Pt4MgGa5 in Cm, +1% uniaxial strain along [001] by HSE06 hybrid DFT => volume 16.6 Å³/atom
ordered Sr₁.₅Ca₂.₅NiS₆ in R32, ε_biax = -1.6% in the (112̄0) plane by DFT (PBEsol) => volume 20.8 Å³/atom
HfMn2Ni9 in P4/mmm, +0.75% uniaxial strain along [100] by DFT (PBEsol) => volume 11.4 Å³/atom
PbNiC₂O₆ in R3̄m, under 7.5 GPa pressure by r2SCAN meta-GGA => volume 10.7 Å³/atom